Calculated properties

slab model of the orthorhombic Pca21 Hf0.5Zr0.5O2 (111) surface (free-standing, 6 cation layers), polar axis c, Hf and Zr in alternate planes, with 1 × (OH⁻ added on the positive face and H⁺ added on the negative face), doped with 2 La for Hf and 1 O vacancy per 45 Å² cell, dopants in the outermost cation layer at the polarization's positive face / PBEsol on r²SCAN+rVV10 geometries (remark: not checked against measurements) / La solution energy with hexagonal La2O3 as reactant and monoclinic HfO2 as product -1.045 eV per La